Simulation summary

transition-state theory on rev-vdW-DF2//r²SCAN+rVV10 run on bare TiN(100), bis(ethylcyclopentadienyl)ruthenium adsorbed on a full inhibitor layer of pivalic acid (bound by tBuCOOH → C5H9O2* + ½ H2; 3.9 per nm²), less one molecule per cell,, 1.78 nm² cell, gas at 10 Pa (remark: not checked against measurements; its electronic state is in doubt; with estimated vibrations) finished: common logarithm of the fraction of sites occupied by the intact molecule at equilibrium at 250 °C, disregarding reactions = -10.2
DD-r²SCAN run on β-Ga2O3 (space group C2/m), interstitial Ga, net spin 0 μB at charge +3 and 1 μB at charge +2 (remark: one charge is never the lowest (negative U); the host also self-traps holes; from an extrapolated curve; such barriers missed their lab check, and real ones can be far lower) finished: Marcus barrier for hole capture in charge state +2 = 1.20 eV
one-shot HSE06 on r²SCAN+rVV10 orbitals and geometries run on freestanding (112)-oriented tetragonal HfO2 (P42/nmc) thin film with a thickness of 8 cation layers, indices based on a 3.6 × 3.6 × 5.2 Å unit cell, +3% in-plane biaxial strain, no adsorbates (remark: not checked against measurements) finished: ΔE_bulk of the parent crystal at the same strain vs. the strain-free m-phase (P21/c) = 196.1 meV per cation
B2GP-PLYP-D3(BJ)//ωB97X-D3(BJ) run on gas-phase ion-pair formation e⁻ + AlH(iPr) → Al(iPr)⁺ + H⁻ + e⁻ (remark: not checked against measurements) finished: thermodynamic energy threshold E_thr at 0 K = 8.59 eV
rev-vdW-DF2 run on the reaction (CH3)3CN* → CH3C(CH2)(CH3)N* + H* on Si-terminated tetragonal WSi2(112) (remark: this method missed its lab check) finished: forward activation barrier from the adsorbed reactant = 1.68 eV
r²SCAN ΔSCF on r²SCAN+rVV10 geometries run on bare W(110), Cl atom (in Cl3W; bonded to W) of reacted WCl5 (split into Cl3W (on W) and 2 × Cl (on W)), coverage 0.88 per nm² (remark: not checked against measurements; other products may be lower) finished: Cl 2p3/2 XPS chemical shift referenced to Cl bonded to H in the free HCl molecule after addition of the adsorbate-free surface's work function = -4.65 eV, Cl 2p3/2 XPS shift due to initial-state effects, relative to H-bound Cl in HCl vapor, after adding the work function of the surface without adsorbate = -0.78 eV, final-state term of ΔBE(Cl 2p3/2) vs. Cl bonded to H in gas-phase HCl, after adding the work function Φ of the adsorbate-free surface = -3.87 eV
HSE06 on r²SCAN geometries run on amorphous gallium zinc oxide with an atomic Ga:Zn ratio of 1:2, H atom (neighbours Zn at 1.71 Å (which has 3 O), Zn at 1.72 Å (3 O); nearest O at 2.76 and 2.77 Å) at interstitial H (charge -1; as H on metal; nearest metals Zn at 1.7 Å, Zn at 1.7 Å, Zn at 2.8 Å, Ga at 2.8 Å and Zn at 3.1 Å) (remark: such values missed their lab check, which had only other elements; a learned potential made the glass; usually not the lowest form at this charge) finished: ²H quadrupole coupling constant C_Q = 0.059 MHz, η_Q = 0.29
r²SCAN run on amorphous indium gallium oxide with an atomic In:Ga ratio of 1:1, 36 In atoms, quenched, defect-free, sample ID 3 (remark: not checked against measurements; a learned potential made the glass) finished: atom-to-atom spread (1σ) of the initial-state In 1s shift = 0.26 eV, minimum initial-state In 1s binding energy shift relative to the mean = -0.35 eV, highest initial-state In 1s binding energy minus the mean for the same atoms = 0.90 eV
HSE06 run on cubic diamond (C), Mg_C center, charge 0, spin 1, about C3v symmetry, nucleus: C with 4 C at 1.53 to 1.55 Å, 2.3 Å from the atom with the most spin, mean of 9 alike finished: isotropic ¹³C hyperfine coupling constant = 13.2 MHz, anisotropic ¹³C HFC A_aniso (A∥ = A_iso + 2A_aniso) = 2.48 MHz, local spin population from Voronoi analysis = 0.036 electrons, integrated s spin density inside the atomic PAW sphere = 0.004 electrons, spin-up minus spin-down p occupation in the atom's PAW sphere = 0.024 electrons
r²SCAN run on amorphous 1:3:2 indium-gallium-zinc oxide, Zn atom (bonded to 3 O; 3.74 Å from the defect) at interstitial H (charge +1; as a hydroxyl; nearest metals Ga at 2.4 Å, Zn at 2.6 Å, In at 2.6 Å, Ga at 2.7 Å and Zn at 2.9 Å) (remark: not checked against measurements; a learned potential made the glass; without the cell's charged background, about 0.2 eV higher per unit of positive charge; with the core hole its sign may differ) finished: Zn 1s binding energy shift in the initial-state approximation, relative to the Zn mean in the pristine film = 0.69 eV, Zn 1s binding energy shift without final-state effects, relative to the same atom in the absence of the defect = 0.03 eV
r²SCAN+rVV10 run on polar orthorhombic (Pca21) ZrO2 with Ba on 9.38% of the cation sites and compensating vacancies on 4.69% of the O sites, stress-free, one quasi-random Zr29Ba3O61 cell, uniform polarization reversal through the tetragonal structure (remark: not checked against measurements; the polar phase is strongly distorted; the tetragonal structure is distorted; the reversed state isn't stable) finished: barrier to reach the tetragonal phase = 7.7 meV per formula unit
r²SCAN + T-matrix and Boltzmann transport run on 4H-SiC (space group P63mc, no. 186), F_i center, 4H, q = -1, n_def = 1×10²⁰ cm⁻³, without phonon-carrier scattering, isotropic average (remark: this method missed its lab check on dopants that give free carriers; the defect's scattering is probably a little low) finished: lattice thermal conductivity at room temperature with a boundary scattering length of 20 nm = 27.3 W m⁻¹ K⁻¹, lattice thermal conductivity at room temperature with a boundary scattering length of 100 nm = 66.7 W m⁻¹ K⁻¹, lattice thermal conductivity at room temperature with a boundary scattering length of 1000 nm = 149 W m⁻¹ K⁻¹
r²SCAN with HSE06 band edges run on cubic In2O3, Ag_In center, Wyckoff 24d, CN = 6 (O), d_avg = 2.19 Å (remark: less sure for a partly filled d or f shell; the carriers may be the host's own; a charge may not be stable; the host's gap may be too narrow) finished: (+/2+) defect level above the top of the valence band = 0.46 eV, (+/2+) defect level below the bottom of the conduction band = 2.14 eV
RPBE on r²SCAN+rVV10 geometries run on one Ag atom on free-standing monolayer 1H-WSe2 with two Se vacancies, one in each face and as close as they can be (remark: the same calculation in r2SCAN+rVV10 missed its lab check) finished: E_b at the lowest-energy site, relative to the free atom (positive = bound) = 1.09 eV, E_TS (through-sheet penetration, free atom = 0) = 2.49 eV, energy at the global minimum site vs. adatom on the pristine sheet = -1.02 eV, energy of the penetration transition state referenced to the adatom on the pristine sheet = 2.56 eV
r²SCAN run on an O vacancy near the interface of amorphous SiO2 on amorphous InGaZnO4 (model 2), 1.7 Å into the amorphous SiO2 from interface 1 (remark: one site in one model; shallow levels aren't counted; includes a wider rearrangement of the stack) finished: stable charge state at the VBM of amorphous InGaZnO4 = 2 e, stable charge state with the Fermi level at the conduction band minimum of a-InGaZnO4 = 0.00 e
r²SCAN + Boltzmann transport with a constant relaxation time run on HfAg (space group P4/nmm), r2SCAN structure (remark: this method missed its lab check on Hall coefficients for a constant mean free path; a component's sign depends on the scattering that is assumed) finished: 295 K ordinary Hall coeff. (low field, B along a, − for electrons, + for holes) = -0.106 ×10⁻¹⁰ m³/C, low-field ordinary Hall coefficient R_H at 295 K for B ∥ c = 1.22 ×10⁻¹⁰ m³/C, 295 K ordinary Hall coeff. (low field, avg. over directions, − for electrons, + for holes) = 0.337 ×10⁻¹⁰ m³/C
transition-state theory on rev-vdW-DF2//r²SCAN+rVV10 run on amorphous Al2O3 surface with an OH density of 7.2 nm⁻², reaction [C6H6N]* + MoOCl4 → Cl* + [C6H6N]MoOCl3 at a full inhibitor layer of aniline (bound by aniline + OH* → C6H6N* + H2O; 4.5 per nm²), less one molecule per cell,, supercell area 1.11 nm², p_gas = 10 Pa (remark: not checked against measurements; from a constrained structure, not a true saddle; one patch of a glass that a learned potential made; the slab has a lower form; with estimated vibrations) finished: Arrhenius activation energy of the reaction from the adsorbed state at 400 °C = 0.87 eV, log10 of the forward rate constant from the adsorbed state (s⁻¹) at 400 °C = 6.7, log10 of the fraction of impinging molecules that react at 400 °C = -4.3
vdW-DF2 run on Hf(NEtMe)4 adsorbed on bare CoSi2(111), ending in a Si-Co-Si trilayer, molecularly adsorbed at 0.91 per nm² finished: closest bonding distance of adsorbate N to surface Si = 1.92 Å
harmonic transition-state theory on RPBE//rev-vdW-DF2 run on dissociation of adsorbed CH3C(CH2)NCCH into adsorbed CH3C(CH)NCCH and H on the Co/Si-terminated CoSi(100) surface finished: log10 of the forward rate constant in s⁻¹ at 200 °C = 7.7, log10 of the forward rate constant in s⁻¹ at 300 °C = 8.7, log10 of the forward rate constant in s⁻¹ at 400 °C = 9.4, log10 of the reverse rate constant in s⁻¹ at 300 °C, per site at unit coverages = 8.6
HSE06 (partly with r²SCAN force constants) + T-matrix and Boltzmann transport run on zinc-blende AlAs, H_i center, 1E20 defects/cc, defect charge -1, free-carrier scattering off (remark: the same calculation in r2SCAN missed its lab check on dopants that give free carriers; the defect's scattering is probably a little low) finished: lattice thermal conductivity at room temperature with a boundary scattering length of 20 nm = 6.98 W m⁻¹ K⁻¹, lattice thermal conductivity at room temperature with a boundary scattering length of 100 nm = 14.5 W m⁻¹ K⁻¹, lattice thermal conductivity at room temperature with a boundary scattering length of 1000 nm = 26.7 W m⁻¹ K⁻¹
LAK on r²SCAN geometries run on amorphous-phase InGaZnO4, In atom (bonded to 6 O at 2.08 to 2.45 Å), quenched, defect-free, sample ID 3 (remark: such values missed their lab check, which had only other elements; a learned potential made the glass) finished: ¹¹⁵In NMR quadrupolar coupling parameter C_Q = 236 MHz
RPBE run on fcc Ir, Fe_Ir center finished: m_loc (solute) = 2.8 Bohr magnetons, ΔM_tot (defective minus pristine cell) = 2.9 Bohr magnetons
PBE0-D3(BJ) run on the gas-phase reaction Ta(NMe2)5 + HF → TaF(NMe2)4 + HNMe2 finished: size of the imaginary frequency along the reaction coordinate at the transition state = 173 1/cm, breaking F-H bond length in the transition state = 1.080 Å, breaking Ta-N bond length in the transition state = 2.212 Å, d_TS(N-H), forming bond = 1.357 Å, d_TS(Ta-F), forming bond = 2.923 Å
ωB97M-V/SMD//B3LYP-D4 with no outer waters run on aqueous [Co(C2H4NO2)(H2O)4]²⁺ ion, octahedral, singlet, ligand bound by 1 amine N and 1 carboxyl O; ligand, in any protonation state: glycinate finished: Co–O(carboxyl) Wiberg bond index = 0.48, Co–ligand Wiberg bond order (amine N donor) = 0.51, WBI_min(Co–OH2) = 0.27, maximum Co–OH₂ Wiberg bond index = 0.34
binary-encounter-Bethe (BEB) theory on Hartree-Fock orbitals with an ωB97M-V threshold run on gaseous Ru(CO)3(PMe3), name: tricarbonyl(trimethylphosphine)ruthenium (remark: not checked against measurements; Hartree-Fock's electronic state may differ from DFT's) finished: Maxwellian EII rate coefficient at kT_e = 2 eV = 9.9e-16 m³/s, Maxwellian EII rate coefficient at kT_e = 3 eV = 5.9e-15 m³/s, Maxwellian EII rate coefficient at kT_e = 5 eV = 3.3e-14 m³/s, Maxwellian EII rate coefficient at kT_e = 10 eV = 1.6e-13 m³/s
transition-state theory on optB88-vdW//r²SCAN+rVV10 run on amorphous SiO2 with 4.1 OH per nm², reaction O-H* + Hf(NMe2)4 → O-Hf(NMe2)3* + HNMe2 (Hf(NMe2)4 = tetrakis(dimethylamido)hafnium) at a full inhibitor layer of CF3COOH (bound by CF3COOH + OH* → C2O2F3* + H2O; 3.4 per nm²), less one molecule per cell,, 1.45 nm² cell, gas at 10 Pa (remark: not checked against measurements; from a constrained structure, not a true saddle; one patch of a glass that a learned potential made; the slab has a lower form; with estimated vibrations) finished: log10 of the forward rate constant from the adsorbed state (s⁻¹) at 250 °C = 6.1
r²SCAN+rVV10 run on single Ir adatom on suspended graphene with one C vacancy, biaxially stretched by 6% (remark: this method missed its lab check) finished: E_b at the lowest-energy site, relative to the free atom (positive = bound) = 10.51 eV, E_TS (through-sheet penetration, free atom = 0) = -9.43 eV, ΔE at the most stable site vs. bulk Ir = -2.93 eV, formation energy of the pass-through transition state, referenced to bulk Ir = -1.84 eV, energy at the global minimum site vs. adatom on the pristine sheet = -8.73 eV, energy of the penetration transition state referenced to the adatom on the pristine sheet = -7.65 eV
B2GP-PLYP-D3(BJ)//ωB97X-D3(BJ) run on loss of Cl⁻ from BF2Cl on gas-phase electron attachment to leave neutral BF2 (remark: not checked against measurements) finished: thermodynamic energy threshold E_thr at 0 K = 1.63 eV
r²SCAN+rVV10 run on I-exchanged Si(111):H (one H per top Si atom) with 0.9 H per nm² converted to I, 1.15 nm² supercell (remark: this method missed its lab check on level shifts) finished: shift of the vacuum level from the unmodified surface, relative to the potential deep in the slab = 0.17 eV
HSE06 ΔSCF on r²SCAN+rVV10 geometries run on β-Si3N4(0001) (6.0 NH2/nm², 6.0 NH/nm²), I atom (no bond to the surface; accepting 3 H bonds from N) of reacted HI (split into I (with no bond to the surface) and H (on N)), adsorbed at an areal density of 0.67/nm² (remark: its lab check passed, but had no case like this; other products may be lower) finished: I 3d5/2 XPS binding energy referred to the vacuum level of the surface before adsorption and calibrated to a single measured peak = 621.76 eV
r²SCAN ΔSCF run on amorphous In-Ga-Zn oxide (In:Ga:Zn = 4:2:3), Ga atom (with a share of the trapped electrons; neighbours O at 1.89, 1.91 and 1.91 Å; nearest metal Zn at 2.71 Å; 1.69 Å from the defect) at an O vacancy (charge 0; the missing O was bonded to 1 In, 1 Ga and 2 Zn; nearest metals Ga at 1.7 Å, Zn at 1.9 Å, Zn at 2.0 Å, In at 2.9 Å and Ga at 3.2 Å) (remark: not checked against measurements; a learned potential made the glass) finished: Ga 2p chemical shift in binding energy, referenced to the average of all Ga sites in the defect-free film = -0.13 eV
rev-vdW-DF2 run on reaction HCOOH* + Br* → HCOO* + HBr* on Mo(110) precovered with 5.3 Br per nm², supercell area of 1.12 nm² (remark: this method missed its lab check on clean surfaces' barriers; the layer rearranges into a higher form than its reference, and a lower one may exist) finished: barrier height from the separately adsorbed reactants = 1.35 eV, reverse E_a relative to isolated adsorbed products = 0.40 eV, coverage-induced shift of the transition-state energy from its clean-surface value, both relative to the gas phase = 1.16 eV